| Compound | Space group | Case | Method | Remark | Result |
|---|---|---|---|---|---|
| gas-phase dissociation SnH2(py) → SnH(py) + H | - | py: pyridine | B2GP-PLYP-D3(BJ)//ωB97X-D3(BJ) | not checked against measurements | bond dissociation energy (BDE) at 0 K 2.62 eV |
| Ga-Zn-O in the amorphous phase (Ga:Zn at. ratio 1:2) | - | O atom (bonded to 4 Zn; 3.12 Å from the defect) at an O vacancy (charge +2; the missing O was bonded to 1 Ga and 3 Zn; nearest metals Ga at 2.1 Å, Zn at 2.2 Å, Zn at 2.4 Å, Zn at 3.1 Å and Zn at 3.1 Å) | LAK on r²SCAN geometries | such values missed their lab check; a learned potential made the glass | ¹⁷O quadrupole coupling constant (C_Q) 3.12 MHz |
| SiF(NH3)⁻(g, loosely bound complex) → SiF⁻(g) + NH3(g) | - | - | ωB97M-V//ωB97X-D3(BJ) | not checked against measurements | energy of dissociation at 0 K 0.22 eV |
| orthorhombic Ca2MgPd2 | Immm, No. 71 | - | LAK | not checked against measurements | Sharvin conductance per unit area through the (001) plane 0.438 ×10¹⁵ S/m²; Sharvin conductance per unit area through the (100) plane 0.546 ×10¹⁵ S/m²; Sharvin conductance per unit area through the (010) plane 0.519 ×10¹⁵ S/m²; Sharvin conductance per unit area through the (110) plane 0.554 ×10¹⁵ S/m²; Sharvin conductance per unit area through the (101) plane 0.561 ×10¹⁵ S/m²; Sharvin conductance per unit area through the (011) plane 0.514 ×10¹⁵ S/m² |
| amorphous Si3N4 with 4.3 NH2 and 4.3 NH per nm² | - | reaction N-H* + Ru(EtCp)(dmpd) → N-Ru(EtCp)* + Hdmpd (Ru(EtCp)(dmpd) = (2,4-dimethylpentadienyl)(ethylcyclopentadienyl)ruthenium) at a full inhibitor layer of butanal (bound by butanal → C4H8O*; 0.9 per nm²), 1.16 nm² cell | rev-vdW-DF2//r²SCAN+rVV10 | not checked against measurements; from a constrained structure, not a true saddle; its edge-sharing tetrahedra may be unusually reactive; one patch of a glass that a learned potential made; the slab has a lower form | ETS relative to the separated reactants 0.58 eV; change in transition-state energy due to the inhibitor (inhibited − uninhibited, most favorable site on each) 0.17 eV |
| antipolar Pbca Hf0.5Zr0.5O2 co-doped with 12.5% Al and 6.25% Ge on the cation sublattice and charge-compensated by 3.12% vacancies on the O sublattice | - | no applied stress, one SQS realization with cell contents Hf13Zr13Al4Ge2O62 | r²SCAN+rVV10 | not checked against measurements | theoretical bandgap (counting any defect levels) 3.97 eV |
| gaseous TeCl(NCO)⁺ | - | doublet, cation of: chloro(isocyanato)tellurium | ωB97X-D3(BJ) | - | Hirshfeld charge q(Te) 0.87 e; Hirshfeld charge q(Cl) 0.07 e; Hirshfeld charge on the isocyanato ligand 0.06 e; Hirshfeld ρs(Te) 0.71; Hirshfeld ρs(Cl) 0.11; Hirshfeld spin population on the isocyanato ligand 0.18 |
| isolated neutral Ga–Au atom pair | - | lowest electronic state found, relative to the separated-atom limit | scalar-relativistic PBE0 | not checked against measurements | pair interaction energy at an interatomic distance of 0.8 Å 505.3 eV; pair interaction energy at an interatomic distance of 0.9 Å 311.0 eV; pair interaction energy at an interatomic distance of 1 Å 195.8 eV; pair interaction energy at an interatomic distance of 1.1 Å 124.1 eV; pair interaction energy at an interatomic distance of 1.2 Å 78.02 eV; pair interaction energy at an interatomic distance of 1.3 Å 48.39 eV |
| MoI* on O-precovered Mo(110), 8.0 O nm⁻² | - | supercell area of 1.12 nm² | optB88-vdW//rev-vdW-DF2 | the same calculation in rev-vdW-DF2 missed its lab check on clean surfaces; the layer rearranges into a higher form than its reference, and a lower one may exist; an adsorbed state may be short-lived | ΔE_ads relative to the clean surface (positive = weaker adsorption) 0.96 eV |
| acid attack by aqueous H3O⁺ on the silicon nitride model cluster Si(NHSiH3)2(OH)-NHSiH3 with hydrolysis of its Si–N bond | - | 3 additional explicit H₂O, etchant at 1 mol L⁻¹, associative reaction path | r²SCAN-D4/SMD//B3LYP-D4 | this method missed its lab check; the change with temperature is unreliable; ωB97M-V's Si-N barriers are far below those from measured etch rates | lg(k/s⁻¹) per bond from Eyring theory at 80 °C and c(etchant) = 1 mol/L 3.5; lg(k/s⁻¹) per bond from Eyring theory at 160 °C and c(etchant) = 1 mol/L 3.4 |
| clean TiN(100) slab | - | Cl atom (in Cl2Hf; bonded to Hf, and to Ti of the surface; one of 2 alike) of the adsorbed product of the step HfCl3* → HfCl2* + Cl* (earlier: HfCl4 dissociates at its bond to Cl), areal coverage of 0.86 per square nanometer | r²SCAN on r²SCAN+rVV10 geometries | the product may have lower forms | Bader effective charge of chlorine in the ground state -0.69 e; QTAIM charge of Cl in the presence of the core hole, including the hole's charge -0.04 e; gain in QTAIM electron population of the adsorbate due to the core hole (exaggerates the charge transfer) 0.68 |
| gaseous OsI3 | - | name: osmium triiodide | ωB97X-D3(BJ) | - | harmonic frequency 1 of 6 (lowest to highest) 26 cm⁻¹; harmonic frequency 2 of 6 (lowest to highest) 50 cm⁻¹; harmonic frequency 3 of 6 (lowest to highest) 51 cm⁻¹; harmonic frequency 4 of 6 (lowest to highest) 189 cm⁻¹; harmonic frequency 5 of 6 (lowest to highest) 248 cm⁻¹; harmonic frequency 6 of 6 (lowest to highest) 256 cm⁻¹ |